With DD-PBE0 on HSE06 geometries, we obtain for palladium incorporated on the hafnium sublattice (Pd_Hf) in baddeleyite-type hafnium oxide (charge +2, spin 1, about C1 symmetry, nucleus: Hf with 7 O at 2.02 to 2.29 Å, 2.29 Å from the atom with the most spin) a Voronoi atomic spin population ρ of -0.019 electrons.

Calculations on silver incorporated on the silicon sublattice (Ag_Si) in 4H-silicon carbide (4H polytype, charge -1, spin 1, on the hexagonal site of Si, about C3v symmetry, nucleus: Ag with 4 C at 2.13 to 2.15 Å, part of the defect, 2.14 Å from the atom with the most spin) with PBEsol on HSE06 geometries yield a Voronoi atomic spin population ρ of 0.343 electrons.

Calculations on Al on Si's site next to Te on Si's site in diamond cubic Si (Fd-3m) (charge 0, spin 1/2, about C3v symmetry, nucleus: Si with 4 Si at 2.35 to 2.36 Å, 5.76 Å from the atom with the most spin, mean of 6 alike) with DD-PBE0 on HSE06 geometries (remark: the cell is far too small for this state) yield a Voronoi atomic spin population ρ of 0.007 electrons.

Calculations on tungsten incorporated on the hafnium sublattice next to an oxygen-site vacancy (W_Hf–V_O) in ordered Hf0.5Zr0.5O2 (Pc, monoclinic) (polar orthorhombic phase, Hf and Zr in alternate (001) planes, charge +1, spin 1/2, on the O site with 2 Hf and 2 Zr at a mean 2.19 Å, about C1 symmetry, nucleus: Zr with 6 O at 2.03 to 2.34 Å, 3.35 Å from the atom with the most spin) with r2SCAN on HSE06 geometries yield a Voronoi atomic spin population ρ of 0.002 electrons.